Calculated properties

crystal; space group; theory; remark; specific surface energy [J/m^2]
(001) β-Ca2SiO4 surface; -; r²SCAN; -; 0.98
(100) VTiLa2O6 surface; C2/m, No. 12; r²SCAN; may be polar; 1.50